DFT (PBEsol) predicts that Si2GeC [P-4m2] (remark: doubtful: the cell and its end members may not have kept one structure) has an alloy formation enthalpy from the F-43m parent compounds SiC and SiGe of 406.9 meV/atom.